{"compound": "Sc-Al compound Sc2Al", "space_group": "No. 194", "system": "on the lattice of Sc2In", "method": "DFT (PBE)", "mean distance to the nearest neighbour [Å]": 2.993, "mean distance from the Al site to its 11 nearest neighbours [Å]": 3.175}
{"compound": "SrCaHf2O6 (strontium calcium hafnium oxide)", "space_group": "No. 123", "system": "on the lattice of SrPbHf2O6", "method": "DFT (PBE)", "mean distance to the nearest neighbour [Å]": 2.238, "mean distance from the Ca site to its 12 nearest neighbours [Å]": 2.916}
{"compound": "1T-GeSe2", "system": "on the lattice of SnSe2", "method": "rev-vdW-DF2", "mean distance to the nearest neighbour [Å]": 2.675, "mean distance from the Ge site to its 6 nearest neighbours [Å]": 2.675}
{"compound": "LaYAl2O6 (lanthanum yttrium aluminum oxide)", "space_group": "No. 155", "system": "-2.4% biaxial strain in the (0001) plane, other dimensions held", "method": "DFT (PBE)", "mean distance to the nearest neighbour [Å]": 1.969, "shortest distance from Al to its first shell of neighbours [Å]": 1.873, "longest distance from Al to its first shell of neighbours [Å]": 1.893}
{"compound": "WC", "space_group": "P63mc", "system": "on the lattice of WN", "method": "DFT (PBE)", "mean distance to the nearest neighbour [Å]": 2.011, "mean distance from the C site to its 4 nearest neighbours [Å]": 2.058}
{"compound": "HfZrTaS6", "system": "sheet, +3% biaxial strain in its plane", "method": "DFT (PBE)", "mean distance to the nearest neighbour [Å]": 2.528, "height between the outermost atoms [Å]": 2.905, "shortest distance from S to its first shell of neighbours [Å]": 2.479, "longest distance from S to its first shell of neighbours [Å]": 2.612}
{"compound": "HfTi4V2N7 (hafnium titanium vanadium nitride)", "space_group": "No. 160", "system": "-2.25% biaxial strain in the (0001) plane, other dimensions held", "method": "DFT (PBEsol)", "mean distance to the nearest neighbour [Å]": 2.063, "shortest distance from Hf to its first shell of neighbours [Å]": 2.168, "longest distance from Hf to its first shell of neighbours [Å]": 2.168}
{"compound": "Ga4TeSeS2", "space_group": "No. 156", "system": "-3.6% biaxial strain in the (0001) plane, other dimensions held", "method": "PBE+D3(BJ)", "mean distance to the nearest neighbour [Å]": 2.416, "shortest distance from S to its first shell of neighbours [Å]": 2.359, "longest distance from S to its first shell of neighbours [Å]": 2.362}